First-principles data

Mg₂Pt₆B (Fm3̄m), cadmium replacing magnesium, 1 in every 8 substituted
functional: HSE06 hybrid DFT
N(E) within ~0.4 eV of EF: 0.376 states/eV per atom

Ir2ZnGa (P4/mmm), neutral Ga vacancy, 32-atom cell
functional: DFT (PBEsol)
N(E) within ~0.4 eV of EF: 0.515 states/eV per atom

A15 Mo₃Pt
functional: SCAN+rVV10
N(E) within ~0.4 eV of EF: 1.005 states/eV per atom

ScRh2PtB (P4/mmm)
functional: DFT (PBEsol)
N(E) within ~0.4 eV of EF: 0.163 states/eV per atom

Ag₃Cu₄ (R3), lithium replacing copper (site 1 of 2), 25% Li-doped
functional: r2SCAN meta-GGA
N(E) within ~0.4 eV of EF: 0.264 states/eV per atom

V₂CoPd (P4/mmm), cadmium replacing palladium, 1 in every 8 substituted
functional: HSE06 hybrid DFT
N(E) within ~0.4 eV of EF: 0.658 states/eV per atom

Ni3CuAl4 (Pmmm)
functional: r²SCAN+rVV10
N(E) within ~0.4 eV of EF: 0.327 states/eV per atom

Co₂AgCu₂ (R3̄m)
functional: DFT (PBEsol)
N(E) within ~0.4 eV of EF: 0.633 states/eV per atom
spin polarisation near the Fermi level: -50.68 %
largest single-site spin moment (m_max): 1.672 Bohr magnetons

TiV₃C₂Ge₂ (P3m1), aluminum replacing germanium (6-fold site), 1 in every 8 substituted
functional: r²SCAN+SOC
N(E) within ~0.4 eV of EF: 0.579 states/eV per atom

Mg₃La₄Ge (P4/mmm)
functional: mBEEF
N(E) within ~0.4 eV of EF: 0.912 states/eV per atom

Ba₃SbO₆ (R3̄), tin replacing antimony, 1 in every 4 substituted
functional: r2SCAN meta-GGA
N(E) within ~0.4 eV of EF: 0.890 states/eV per atom

NbW₃CN₃ (Cm), molybdenum replacing tungsten (next to 1 C and 5 N), 1 in every 9 substituted
functional: HSE06 hybrid DFT
N(E) within ~0.4 eV of EF: 0.310 states/eV per atom

A15 Nb₃Ir
functional: WC+SOC
N(E) within ~0.4 eV of EF: 0.789 states/eV per atom

Ta₅Si₃N (P6₃/mcm), neutral vacancy on the tantalum sublattice (8-fold site), supercell of 36 atoms
functional: r2SCAN meta-GGA
N(E) within ~0.4 eV of EF: 0.372 states/eV per atom

Ti₅In₂Sb (I4/mmm), neutral vacancy on the antimony sublattice, supercell of 32 atoms
functional: DFT (PBEsol)
N(E) within ~0.4 eV of EF: 1.059 states/eV per atom

L12 Pt₃Ag, rhenium replacing silver, 1 in every 8 substituted
functional: HISS
N(E) within ~0.4 eV of EF: 0.651 states/eV per atom